monoclinic Ga2O3, complex formed by a missing O atom and C substituting for O, first O site 3-coordinate by Ga, mean 1.91 Å, second O site 4-coordinate by Ga, mean 2.01 Å, spin-only moments 0 μB (charge +2) and 1 μB (charge +1), charge +2 in a higher-lying local minimum / DD-r2SCAN (remark: one charge is never the lowest (negative U)) / transition level above valence band (+2/+1): 2.38 eV / transition level below conduction band (+2/+1): 3.16 eV
polar Pca2_1 Hf0.5Zr0.5O2(001) slab between the Ti faces of two TiN(111) electrodes shorted together, 8 cation planes thick, ordered alloy, rock-salt TiN strained to fit the film, abrupt single-domain model, polarization counted from cubic fluorite, with 1/2 O added and 1/2 H added for each outermost cation at its top interface, polarized toward the top interface, planes counted from the interface that the polarization points away from / r2SCAN+rVV10 (remark: not checked against measurements) / density of states at the Fermi level in cation plane 7: 0.029 per eV per cation / density of states at the Fermi level in cation plane 8: 0.17 per eV per cation
gas-phase abstraction Cu(P(CH3)3)Cp + OH → Cu(P(CH2)(CH3)2)Cp + H2O / PBE0-D3(BJ)//ωB97X-D3(BJ) (remark: the same calculation in ωB97M-V missed its lab check on transition metals' reaction enthalpies) / reaction enthalpy at 298 K: -73.4 kJ/mol
Rh in Fm-3m, randomly placed Ga atoms on Rh sites, 12.0 per 100 lattice sites / PBEsol / typical distance from Ga to the nearest Ga: 2.84 Å / typical distance from Ga to the nearest Rh: 2.61 Å / typical distance from Rh to the nearest Rh: 2.65 Å
alpha-quartz SiO2 in P3221, S on O's site next to Zr on Si's site, charge -1, spin 1/2, about C1 symmetry, nucleus: O with 2 Si at 1.61 to 1.62 Å, 3.49 Å from the atom with the most spin / r2SCAN on HSE06 geometries (remark: in a test radical the isotropic part was over 25% off the all-electron value) / isotropic ¹⁷O hyperfine coupling a: -14.9 MHz / axial ¹⁷O hyperfine coupling b (A∥ = a + 2b): -0.97 MHz
single Fe atom on free-standing monolayer 1H-MoSe2 with a V_MoSe3 vacancy complex (one Mo and three neighbouring Se, cut from the upper face) / HSE06+rVV10 on r2SCAN+rVV10 geometries (remark: the same calculation in r2SCAN+rVV10 missed its lab check) / binding energy (at its deepest site, against the free atom, positive if bound): 4.24 eV / energy relative to the free atom (at the transition state for passing through): -4.12 eV / energy relative to an adatom on the pristine sheet (at its deepest site): -3.50 eV / energy relative to an adatom on the pristine sheet (at the transition state for passing through): -3.39 eV
amorphous ternary oxide containing indium and gallium in a mole ratio of 2 to 1, O atom (neighbours Ga at 1.90 Å (which has 3 O), In at 2.19 Å (6 O), In at 2.30 Å (6 O), In at 2.34 Å (5 O); 2.59 Å from the defect) at an O vacancy holding one H (charge +1; as H on metal; the missing O was bonded to 2 In and 1 Ga; nearest metals Ga at 1.9 Å, In at 2.1 Å, In at 2.2 Å, In at 3.4 Å and In at 3.6 Å) / LAK ΔSCF on r2SCAN geometries (remark: not checked against measurements; a learned potential made the glass; without the cell's charged background, about 0.2 eV higher per unit of positive charge) / core-level O 1s binding-energy shift (relative to its element's mean in the defect-free film): 0.61 eV
HfZrO4 in Pc, Fe on Hf's site, net spin 5 μB at charge -1 and 4 μB at charge -2 / HISS (remark: such barriers missed their lab check, and real ones can be far lower) / classical capture barrier from the configuration-coordinate curves (electron capture at charge -1): 0.77 eV / Marcus capture barrier (electron capture at charge -1): 0.71 eV
HfF4 (100), ligand transfer F* + BBr3 → Br* + BFBr2, which hands Br to a top Hf atom (originally bonded to 6 F), 1.52 nm² slab cell / ωB97M-V//r2SCAN+rVV10 (remark: r2SCAN+rVV10 missed its lab check on barriers; a lower path may exist; a more strongly bound state lies off this path) / overall barrier (largest rise from any state to a later one, desorption included): 0.35 eV
α-GaN, complex formed by Sc substituting for Ga and Ca substituting for Ga, charge 0, spin 1/2, about C1 symmetry, nucleus: N with 4 Ga at 1.92 to 1.96 Å, 2.88 Å from the atom with the most spin / r2SCAN on HSE06 geometries / quadrupole coupling eQVzz/h of ¹⁴N: 0.27 MHz / net spin on the atom (in its Voronoi cell): 0.068 electrons
amorphous ternary oxide containing gallium and zinc in a mole ratio of 1 to 5, random atom, without defects / HSE06 ΔSCF on r2SCAN geometries (remark: not checked against measurements; a learned potential made the glass) / core-level O 1s binding-energy shift (relative to its element's mean in the defect-free film, highest of 56 sites): 0.98 eV / scatter (1σ) of the core-level O 1s binding-energy shift (over 56 sites): 0.33 eV / core-level O 1s binding-energy shift (relative to its element's mean in the defect-free film, mean over the 3 sites where it's bonded to 2 Ga and 1 Zn): 0.45 eV / core-level O 1s binding-energy shift (relative to its element's mean in the defect-free film, mean over the 6 sites where it's bonded to 1 Ga and 2 Zn): -0.11 eV / core-level O 1s binding-energy shift (relative to its element's mean in the defect-free film, mean over the 22 sites where it's bonded to 1 Ga and 3 Zn): 0.23 eV / core-level O 1s binding-energy shift (relative to its element's mean in the defect-free film, mean over the 24 sites where it's bonded to 4 Zn): -0.02 eV
clean m-HfO2(001), surface Hf atom (bonded to 5 O, and to 2 Cl of the adsorbate; 0.8 Å below the adsorbate-free surface's top heavy atom) beside intact adsorbed Si2Cl6, adsorbate coverage of 0.95 per nm² / r2SCAN on r2SCAN+rVV10 geometries (remark: the surface is metastable, as it has a lower form; at best metastable, as a reacted form is lower) / Bader charge of Hf (ground state): 2.58 e / Bader charge of Hf (with the core hole, counting its charge): 2.69 e